First-principles data

RbK5F6 (C2/m, #12) by GGA-PBE (remark: doubtful: it includes the strain energy of another functional's geometry) → ΔE_mix vs. Fm-3m KF and Fm-3m RbF 4.409 meV per atom